Formula  Symmetry  Method  Result
TaRhIrAl  Pmmm  MACE-MPA-0 (machine-learned potential)  Hill-averaged shear modulus G_H 79.03 GPa; Young's modulus E in the Hill approximation 215.7 GPa; ν (Hill average) 0.364; longitudinal acoustic velocity (polycrystalline average) 5.160 km/s; speed of sound (shear waves, polycrystal) 2.383 km/s; θ_D^el 324.0 K
BiMoN3  Pmc21  PBEsol  Hill-averaged shear modulus G_H 48.03 GPa; Young's modulus E in the Hill approximation 122.9 GPa; ν (Hill average) 0.279; longitudinal acoustic velocity (polycrystalline average) 4.354 km/s; speed of sound (shear waves, polycrystal) 2.410 km/s
YCuMnGe2  I-4m2  MACE-MPA-0 (machine-learned potential)  Hill-averaged shear modulus G_H 49.12 GPa; Young's modulus E in the Hill approximation 124.6 GPa; C11 146.4 GPa; C12 62.83 GPa; C13 60.15 GPa; C33 147.8 GPa
Bi4Te4SeS  P2/m  rVV10  Hill-averaged shear modulus G_H 19.39 GPa; Young's modulus E in the Hill approximation 48.95 GPa; ν (Hill average) 0.262